First-principles data

| compound | symmetry | case | theory | remark | result |
|---|---|---|---|---|---|
| Ca2H3Br | P-3m1 | uniaxially strained by +1.6% along [0001] | r2SCAN | - | energy relative to the unstrained cell 0.870 meV/atom; uniaxial stress, positive in tension 1.313 GPa |
| RuWMoO8 | Cm | -0.75% biaxial strain in the (100) plane | MACE-MPA-0 (machine-learned potential) | - | energy relative to the unstrained cell 2.173 meV/atom; mean in-plane stress, positive in tension -2.534 GPa |
| ZrMoSi | Pnma | +1.5% biaxial (001) strain at constant perpendicular cell length | PET-OMat-S (machine-learned potential) | - | energy relative to the unstrained cell 9.263 meV/atom; mean in-plane stress, positive in tension 5.673 GPa |
| TiRuAl2 | F-43m | +2.25% biaxial (111) strain at constant perpendicular cell length | MACE-MPA-0 (machine-learned potential) | - | energy relative to the unstrained cell 15.91 meV/atom; mean in-plane stress, positive in tension 7.179 GPa |
| SiSe2 | P-3m1 | under biaxial strain of +0.75% in the (0001) plane | MACE-MPA-0+D3(BJ) (machine-learned potential) | - | energy relative to the unstrained cell 1.392 meV/atom; mean in-plane stress, positive in tension 1.413 GPa |
| Sc2Cu6Ge | C2/m | +3% uniaxial strain along [100] | r2SCAN | doubtful | energy relative to the unstrained cell 4.283 meV/atom |
| ZrTiPd2Si2 | R3m | under biaxial strain of +0.8% in the (11-20) plane | PET-OMat-S (machine-learned potential) | - | energy relative to the unstrained cell 1.617 meV/atom; mean in-plane stress, positive in tension 1.810 GPa |
| C3H5N9 | P-1 | -2% biaxial strain in the (001) plane | PET-OMat-S+D3(BJ) (machine-learned potential) | - | energy relative to the unstrained cell 1.328 meV/atom; mean in-plane stress, positive in tension -1.129 GPa |